DFT results

| formula | symmetry | system | method | remark | result |
|---|---|---|---|---|---|
| MnFeSi4 | P4/mmm, #123 | Pb on the Si site (Pb(Si)) (next to 4 Mn and 1 Si), substituted fraction x = 1/36 | rev-vdW-DF2 | - | mean density of states in a window of roughly ±0.4 eV centred on E_F 0.514 states/eV per atom; spin polarization ratio near the Fermi energy -8.64 %; largest single-site spin moment (m_max) 0.692 Bohr magnetons |
| SrCu2O3 | Cmmm, #65 | Br on the O site (Br(O)) (6-fold site), substituted fraction x = 1/18 | HSE06 | - | mean density of states in a window of roughly ±0.4 eV centred on E_F 0.253 states/eV per atom |
| Mn3TeO8 | P2, #3 | - | r2SCAN | - | mean density of states in a window of roughly ±0.4 eV centred on E_F 0.197 states/eV per atom; spin polarization ratio near the Fermi energy 99.40 %; largest single-site spin moment (m_max) 3.424 Bohr magnetons |
| Au5Sn | R32 | - | WC | - | mean density of states in a window of roughly ±0.4 eV centred on E_F 0.285 states/eV per atom |
| Ti3Nb3C2 | Pmm2, #25 | - | LDA | - | mean density of states in a window of roughly ±0.4 eV centred on E_F 0.752 states/eV per atom |
| W8Mo | I4/mmm, #139 | - | r²SCAN-L | - | mean density of states in a window of roughly ±0.4 eV centred on E_F 0.502 states/eV per atom |
| MgZn3Ga2 | Immm, #71 | Sn on the Mg site (Sn(Mg)), substituted fraction x = 1/6 | r2SCAN | - | mean density of states in a window of roughly ±0.4 eV centred on E_F 0.278 states/eV per atom |
| NiAuCu2Zn4 | R-3m, #166 | neutral Au on the Ni site (Au(Ni)), 32 atoms per supercell | HSE06 | - | mean density of states in a window of roughly ±0.4 eV centred on E_F 0.222 states/eV per atom |
| delta-AuSn | P6_3/mmc, #194 | Si on the Sn site (Si(Sn)), dopant: Si, 4.17% | SCAN | doubtful | mean density of states in a window of roughly ±0.4 eV centred on E_F 0.400 states/eV per atom |
| Cu2SnTe3 | Cm, #8 | Au on the Cu site (Au(Cu)), substituted fraction x = 1/10 | PBEsol | - | mean density of states in a window of roughly ±0.4 eV centred on E_F 0.245 states/eV per atom |
| La3AlO | Pm-3m, #221 | N on the O site (N(O)), substituted fraction x = 1/8 | r²SCAN+D3(BJ) | - | mean density of states in a window of roughly ±0.4 eV centred on E_F 0.584 states/eV per atom |
| Hf2Cr3Mn | R-3m, #166 | Zr on the Hf site (Zr(Hf)), substituted fraction x = 1/8 | PBEsol | - | mean density of states in a window of roughly ±0.4 eV centred on E_F 0.849 states/eV per atom |
| BaAgSi | Immm, #71 | - | LDA | - | mean density of states in a window of roughly ±0.4 eV centred on E_F 0.628 states/eV per atom |
| VAu6Cu | Pmmm | neutral V-on-Cu antisite, 32-atom cell | PBEsol | - | mean density of states in a window of roughly ±0.4 eV centred on E_F 0.841 states/eV per atom; spin polarization ratio near the Fermi energy 10.19 %; net spin magnetic moment per cell 3.281 Bohr magnetons; largest single-site spin moment (m_max) 2.524 Bohr magnetons |
| cubic perovskite BaNbO3 | Pm-3m, #221 | Cd on the Nb site (Cd(Nb)), substituted fraction x = 1/8 | r2SCAN | - | mean density of states in a window of roughly ±0.4 eV centred on E_F 0.252 states/eV per atom |
| IrCuIn4 | P4/mmm, #123 | neutral Ir monovacancy (V(Ir)), 24 atoms per supercell | r²SCAN+rVV10 | - | mean density of states in a window of roughly ±0.4 eV centred on E_F 0.418 states/eV per atom |
| Hf3Ta2C5 | C2/m, #12 | - | r²SCAN+D3(BJ)-ATM | - | mean density of states in a window of roughly ±0.4 eV centred on E_F 0.244 states/eV per atom |
| Hf2Ti2N3 | P-1, #2 | neutral N monovacancy (V(N)) (next to 3 Hf and 3 Ti), 35 atoms per supercell | r²SCAN+SOC | - | mean density of states in a window of roughly ±0.4 eV centred on E_F 0.409 states/eV per atom |
| Rh2NiInC | P4/mmm | - | HSE06 | doubtful: the average over energy may be far from the value at the Fermi level itself, and can even change the other way | mean density of states in a window of roughly ±0.4 eV centred on E_F 0.301 states/eV per atom |
| NbMo3SSe7 | P3m1 | neutral Cu interstitial, 36-atom cell | r2SCAN | - | mean density of states in a window of roughly ±0.4 eV centred on E_F 0.267 states/eV per atom |
| AuSb | Fm-3m | neutral Ar interstitial, 32-atom cell | PBEsol | doubtful: the cells may differ in a second way, such as a distortion that only some of them made, so their differences needn't come from the stated change | mean density of states in a window of roughly ±0.4 eV centred on E_F 0.382 states/eV per atom |
| L11 PdAg | R-3m, #166 | Cu on the Pd site (Cu(Pd)), substituted fraction x = 1/16 | PBEsol | - | mean density of states in a window of roughly ±0.4 eV centred on E_F 0.473 states/eV per atom |
| Sc3Zr3FeBi2 | P-62m, #189 | neutral Sc monovacancy (V(Sc)), 27 atoms per supercell | optB88-vdW | - | mean density of states in a window of roughly ±0.4 eV centred on E_F 1.075 states/eV per atom |
| Ta3W12Mo | C2/m, #12 | Zr on the W site (Zr(W)) (site 5 of 6), substituted fraction x = 1/36 | r2SCAN | - | mean density of states in a window of roughly ±0.4 eV centred on E_F 0.412 states/eV per atom |
| In2BiSb3 | P-6m2, #187 | - | r²SCAN+rVV10 | - | mean density of states in a window of roughly ±0.4 eV centred on E_F 0.499 states/eV per atom |
| MgLa2Cu4Si3 | C222, #21 | Zn on the Si site (Zn(Si)) (5-fold site), substituted fraction x = 1/9 | r²SCAN+SOC | - | mean density of states in a window of roughly ±0.4 eV centred on E_F 0.455 states/eV per atom |
| Sr4Mg3 | Cmmm | Cu substituting for Mg, 1 in 12 | HSE06 | - | mean density of states in a window of roughly ±0.4 eV centred on E_F 0.851 states/eV per atom |
| Mo7WCr | Fmm2, #42 | - | r²SCAN+rVV10 | - | mean density of states in a window of roughly ±0.4 eV centred on E_F 0.602 states/eV per atom; mixing energy relative to Mo8Cr and W8Cr in the I4/mmm structure -0.525 meV atom⁻¹ |
| CrNi3Te4 | P-43m | neutral B interstitial, 32-atom cell | PBEsol | - | mean density of states in a window of roughly ±0.4 eV centred on E_F 0.693 states/eV per atom; spin polarization ratio near the Fermi energy -1.97 %; net spin magnetic moment per cell 0.766 Bohr magnetons; largest single-site spin moment (m_max) 0.794 Bohr magnetons |
| YScIr | P31m, #157 | Zr on the Y site (Zr(Y)), substituted fraction x = 1/9 | PBEsol | - | mean density of states in a window of roughly ±0.4 eV centred on E_F 1.001 states/eV per atom |
| PdMoP2 | P6_3/mmc, #194 | neutral native P interstitial (P(i)), 32 atoms per supercell | vdW-DF-cx | - | mean density of states in a window of roughly ±0.4 eV centred on E_F 0.357 states/eV per atom |
| Ti4Mo2Si5 | C2/c, #15 | - | TM | - | mean density of states in a window of roughly ±0.4 eV centred on E_F 0.496 states/eV per atom |